[PBEsol on HSE06 geometries] wurtzite ZnO (P6₃mc, hexagonal), Ag_Zn-Al_Zn complex, charge +1, spin 1/2, about C1 symmetry, nucleus: Zn with 4 O at 1.96 to 1.98 Å, 3.15 Å from the atom with the most spin: spin density integrated over the atom's Voronoi cell = 0.016 electrons
[DD-PBE0 on HSE06 geometries] monoclinic HfO₂, Sn_Hf-Zr_Hf complex, charge -1, spin 1/2, about C1 symmetry, nucleus: Sn with 6 O at 2.07 to 2.36 Å, part of the defect and with the most spin (remark: this charge is never the stable one): spin density integrated over the atom's Voronoi cell = 0.404 electrons
[HSE06] cubic Y2O3 (Ia-3), Hf on Y's site next to Hf on Y's site, charge -1, spin 1/2, on the Y site with 6 O at a mean 2.28 Å and the Y site with 6 O at a mean 2.28 Å, about C1 symmetry, nucleus: Y with 6 O at 2.25 to 2.36 Å, 3.77 Å from the atom with the most spin: spin density integrated over the atom's Voronoi cell = 0.153 electrons, s-projected spin magnetization within the atom's PAW sphere = 0.007 electrons, atomic p spin population ρ_p (PAW sphere) = 0.025 electrons, d-orbital spin population in the atom's PAW sphere = 0.066 electrons, f-electron spin density integrated over the atomic PAW sphere = 0.005 electrons
[r2SCAN on HSE06 geometries] 4H-SiC (P63mc), F on C's site next to Mg on Si's site, 4H polytype, charge 0, spin 1/2, on the hexagonal site of C and the quasi-cubic site of Si, about C1 symmetry, nucleus: Si with 4 C at 1.87 to 1.89 Å, 2.92 Å from the atom with the most spin (remark: this charge is never the stable one): spin density integrated over the atom's Voronoi cell = 0.022 electrons
[DD-PBE0 on HSE06 geometries] zincblende GaP, P_Ga, charge -1, spin 1/2, about C3v symmetry, nucleus: Ga with 4 P at 2.35 to 2.37 Å, 3.99 Å from the atom with the most spin, mean of 6 alike: spin density integrated over the atom's Voronoi cell = 0.008 electrons
[r2SCAN on HSE06 geometries] hafnon (HfSiO₄), Al_Si-P_Si complex, charge +1, spin 1/2, about Cs symmetry, nucleus: Al with 4 O at 1.70 to 1.81 Å, part of the defect, 1.81 Å from the atom with the most spin: spin density integrated over the atom's Voronoi cell = -0.009 electrons
[PBEsol on HSE06 geometries] zinc-blende GaAs (F-43m), Be on Ga's site next to a vacancy of As, charge +1, spin 1/2, about Cs symmetry, nucleus: Ga with 4 As at 2.45 to 2.48 Å, 4.04 Å from the atom with the most spin, mean of 2 alike (remark: this charge is never the stable one): spin density integrated over the atom's Voronoi cell = 0.016 electrons
[DD-PBE0 on HSE06 geometries] diamond cubic Si (Fd3̄m, cubic), Sn_Si-Niᵢ complex, charge +1, spin 1/2, about Cs symmetry, nucleus: Sn with 4 Si at 2.51 to 2.66 Å and 1 Ni at 2.52 Å, part of the defect, 2.52 Å from the atom with the most spin (remark: sensitive to the k-mesh): spin density integrated over the atom's Voronoi cell = 0.075 electrons
[DD-PBE0 on HSE06 geometries] hexagonal La₂O₃ (P3̄m1, trigonal), Zr_La, charge 0, spin 1/2, about Cs symmetry, nucleus: La with 7 O at 2.34 to 2.77 Å, 6.4 Å from the atom with the most spin, mean of 2 alike (remark: this charge is never the stable one): spin density integrated over the atom's Voronoi cell = 0.003 electrons
[HSE06] m-ZrO₂, Pt_Zr, charge +2, spin 1, about C1 symmetry, nucleus: Zr with 7 O at 2.05 to 2.28 Å, 3.72 Å from the atom with the most spin (remark: a lower, rearranged state exists): spin density integrated over the atom's Voronoi cell = 0.001 electrons, s-projected spin magnetization within the atom's PAW sphere = 0.002 electrons, atomic p spin population ρ_p (PAW sphere) = 0.001 electrons, d-orbital spin population in the atom's PAW sphere = -0.001 electrons
[PBEsol on HSE06 geometries] ordered Hf₀.₅Zr₀.₅O₂ (Pc, monoclinic), F_O-Si_Hf complex, polar orthorhombic phase, Hf and Zr in alternate (001) planes, charge 0, spin 1/2, on the O site with 2 Hf and 1 Zr at a mean 2.11 Å, about C1 symmetry, nucleus: Si with 3 O at 1.68 to 1.72 Å, part of the defect and with the most spin (remark: this charge is never the stable one): spin density integrated over the atom's Voronoi cell = 0.549 electrons
[r2SCAN on HSE06 geometries] w-AlN, S_N-Zr_Al complex, charge +1, spin 1/2, about Cs symmetry, nucleus: Zr with 4 N at 2.04 to 2.42 Å and 1 S at 2.44 Å, part of the defect and with the most spin: spin density integrated over the atom's Voronoi cell = 0.569 electrons
[HSE06] wurtzite GaN (P63mc), Mg on Ga's site next to P on N's site, charge 0, spin 1/2, about C3v symmetry, nucleus: P with 3 Ga at 2.23 Å and 1 Mg at 2.49 Å, part of the defect and with the most spin: spin density integrated over the atom's Voronoi cell = 0.549 electrons, s-projected spin magnetization within the atom's PAW sphere = 0.013 electrons, atomic p spin population ρ_p (PAW sphere) = 0.328 electrons
[PBEsol on HSE06 geometries] InGaZnO₄ (P2/m, monoclinic), Co_Ga, Ga and Zn ordered in rows, charge -1, spin 3/2, about Cs symmetry, nucleus: Ga with 5 O at 1.85 to 2.20 Å, 3.31 Å from the atom with the most spin, mean of 2 alike: spin density integrated over the atom's Voronoi cell = 0.005 electrons
[PBEsol on HSE06 geometries] monoclinic Ga₂O₃, Ti_Ga-Zn_Ga complex, charge +1, spin 1/2, on the Ga site with 4 O at a mean 1.84 Å and the Ga site with 6 O at a mean 2.00 Å, about C1 symmetry, nucleus: Ga with 6 O at 1.93 to 2.07 Å, 2.04 Å from the atom with the most spin: spin density integrated over the atom's Voronoi cell = -0.004 electrons
[DD-PBE0 on HSE06 geometries] α-Ge, S_Ge-V_Ge complex, at the measured lattice, charge +1, spin 1/2, about Cs symmetry, nucleus: Ge with 4 Ge at 2.44 to 2.47 Å, 4.19 Å from the atom with the most spin, mean of 2 alike (remark: probably depends on the cell's size; sensitive to the k-mesh): spin density integrated over the atom's Voronoi cell = 0.035 electrons
[r2SCAN on HSE06 geometries] α-Al2O3 (R-3c), C on Al's site next to a vacancy of Al, charge +2, spin 2, about C1 symmetry, nucleus: C with 3 O at 1.28 to 1.29 Å, part of the defect, 6.86 Å from the atom with the most spin (remark: the ground state is unsure): spin density integrated over the atom's Voronoi cell = -0.001 electrons